[r2SCAN meta-GGA] additional F atom in a-W2C, single cell, highest saddle point on the lowest-barrier percolation path, W neighbors at 1.98, 2.07 and 2.11 Å (remark: a learned potential made the glass): lowest of three F normal-mode frequencies (imaginary), host fixed = 80 cm-1, second-highest of the three vibrational frequencies of F in the frozen host = 444 cm-1, vibrational frequency ν_max of F (highest of 3 modes, fixed host) = 623 cm-1